Computed values

| Crystal | System | Method | Remark | Work function of the unfunctionalized surface [eV] |
|---|---|---|---|---|
| clean Ti(0001) single-crystal surface | ordered monolayer of the thiol C6H6S (R-SH → RS* + ½ H2, R = phenyl), 1-molecule cell, 3.37 molecules/nm² | optB88-vdW on rev-vdW-DF2 geometries | not checked against measurements; r2SCAN+rVV10's magnetism here may be an artefact; noisy by about 0.05 eV | 4.57 |
| clean Ta(110) single-crystal surface | ordered monolayer of the carboxylic acid C13H10O2 (R-COOH → RCOO* + ½ H2, R = biphenyl-4-yl), 2-molecule cell, 3.72 molecules/nm² | rev-vdW-DF2 | not checked against measurements | 4.99 |
| clean Cu(110) single-crystal surface | ordered monolayer of the amine C4H11N (R-NH2 → RNH2*, R = butyl), 1-molecule cell, 5.58 molecules/nm² | optB88-vdW on rev-vdW-DF2 geometries | not checked against measurements; noisy by about 0.05 eV | 4.74 |
| clean Ni(111) single-crystal surface | ordered monolayer of the carboxylic acid C3H6O2 (R-COOH → RCOO* + ½ H2, R = ethyl), 1-molecule cell, 3.85 molecules/nm² | optB88-vdW on rev-vdW-DF2 geometries | not checked against measurements; noisy by about 0.05 eV | 5.39 |
| clean Ir(111) single-crystal surface | ordered monolayer of the amine C18H39N (R-NH2 → RNH2*, R = octadecyl), 2-molecule cell, 4.49 molecules/nm² | rev-vdW-DF2 | not checked against measurements | 5.79 |
| clean Pt(111) single-crystal surface | ordered monolayer of the phosphonic acid C11H25O3P (R-PO(OH)2 → RPO3H* + ½ H2, R = undecyl), 1-molecule cell, 5 molecules/nm² | optB88-vdW on rev-vdW-DF2 geometries | not checked against measurements; noisy by about 0.05 eV | 5.99 |
| clean Co(0001) single-crystal surface | ordered monolayer of the phosphonic acid C18H39O3P (R-PO(OH)2 → RPO3* + H2, R = octadecyl), 1-molecule cell, 4.76 molecules/nm² | optB88-vdW on rev-vdW-DF2 geometries | not checked against measurements; noisy by about 0.05 eV | 5.23 |
| clean Al(111) single-crystal surface | ordered monolayer of the alkyne C14H26 (R-C≡CH → RCC* + ½ H2, R = dodecyl), 1-molecule cell, 3.63 molecules/nm² | optB88-vdW on rev-vdW-DF2 geometries | not checked against measurements; noisy by about 0.05 eV | 4.23 |
| bare TiN(100) | ordered monolayer of the carboxylic acid C13H23F3O2 (R-COOH → RCOO* + ½ H2, R = 12,12,12-trifluorododecyl), 4.48 molecules per nm², 2 per cell | optB88-vdW on rev-vdW-DF2 geometries | not checked against measurements; noisy by about 0.05 eV | 3.18 |
| clean Au(111) single-crystal surface | ordered monolayer of the amine C4H11N (R-NH2 → RNH2*, R = butyl), 2-molecule cell, 5.49 molecules/nm² | r2SCAN+rVV10 on rev-vdW-DF2 geometries | not checked against measurements; without the herringbone reconstruction | 5.28 |
| clean RuO2(110) | ordered monolayer of the amine C8H19N (R-NH2 → RNH2*, R = octyl), 1-molecule cell, 2.55 molecules/nm² | BEEF-vdW on rev-vdW-DF2 geometries | not checked against measurements; r2SCAN+rVV10's magnetism here may be an artefact | 5.78 |
| clean RuAl(110) | ordered monolayer of the carboxylic acid C12H24O3 (R-COOH → RCOO* + ½ H2, R = 11-hydroxyundecyl), 2-molecule cell, 3.19 molecules/nm² | optB88-vdW on rev-vdW-DF2 geometries | not checked against measurements; r2SCAN+rVV10's magnetism here may be an artefact; noisy by about 0.05 eV | 4.92 |